{"compound": "Y2PF3", "space_group": "Cmmm", "system": "neutral phosphorus vacancy, 24-atom supercell, referenced to the pure elements", "method": "PBEsol", "defect formation energy [eV]": 3.3}
{"compound": "HfWO5", "space_group": "Pmma", "system": "neutral oxygen self-interstitial, 28-atom supercell, referenced to the pure elements", "method": "PBE", "defect formation energy [eV]": 1.1}